Q: What does r2SCAN ΔSCF on r2SCAN+rVV10 geometries give for an N atom (in C6H16HfN2; bonded to 2 C and Hf, and to Zr of the surface) of the adsorbed product of the step O-H* + O-Hf(NEtMe)3* → (O)2Hf(NEtMe)2* + HNEtMe (earlier: Hf(NEtMe)4 binds at O-H and loses NEtMe as HNEtMe) on hydroxylated monoclinic ZrO2(001), with 7.5 bridging OH per nm² (coverage 0.93 per nm²) (remark: not checked against measurements; the product may have lower forms)?
A: The N 1s CLS (reference: N bound to 2 C and 1 Hf in gas-phase TEMAHf) is -0.08 eV, the nitrogen 1s chemical shift (initial-state part only) vs. N bonded to 2 C and Hf in gas-phase tetrakis(ethylmethylamino)hafnium is 0.84 eV and the final-state component of ΔBE(N 1s) vs. N bound to 2 C and Hf in Hf(NEtMe)4(g) is -0.92 eV.

Q: What does HSE06 give for Sn on Hf's site next to Y on Hf's site in monoclinic HfO2 in P21/c (charge +1, spin 1, about C1 symmetry, nucleus: O with 3 Hf at 2.15 to 2.20 Å and 1 O at 2.25 Å, 4.55 Å from the atom with the most spin)?
A: The ¹⁷O hyperfine coupling (A$_{xx}$ + A$_{yy}$ + A$_{zz}$)/3 is -28.0 MHz, the ¹⁷O dipolar hyperfine coupling T (A∥ = a$_{iso}$ + 2T) is -48.4 MHz, the ¹⁷O quadrupolar coupling constant C$_Q$ is -9.99 MHz, the asymmetry parameter η is 0.10, the net spin within the atom's Voronoi cell is 0.606 electrons and the N$_s$↑ − N$_s$↓ in the atom's PAW sphere is 0.011 electrons.

Q: What does HSE06 ΔSCF on r2SCAN+rVV10 geometries give for a C atom (in C7H17HfN2O2; bonded to 3 H and N; one of 2 alike) of the adsorbed product of the step O-Hf(NEtMe)3* + HCOOH → O-Hf(NEtMe)2(O2CH)* + HNEtMe (earlier: Hf(NEtMe)4 binds at O-H and loses NEtMe as HNEtMe) on OH-terminated α-cristobalite SiO$_2$(101) bearing 4.9 single Si–OH groups per square nanometer (at a coverage of 0.61/nm²) (remark: not checked against measurements; the product may have lower forms)?
A: The core-level shift of C 1s, referenced to C bonded to 3 H and N in isolated Hf(NEtMe)4, mean of 4 such atoms is 0.01 eV.

Q: What does HSE06 give for the $\mathrm{Cd_{Si}}$ defect in β-silicon nitride in P6$_3$/m (charge 0, spin 1, about Cs symmetry, nucleus: N with 2 Si at 1.64 to 1.66 Å and 1 Cd at 2.03 Å, 3.41 Å from the atom with the most spin, mean of 2 alike)?
A: The PAW-sphere p spin population of the atom is 0.036 electrons.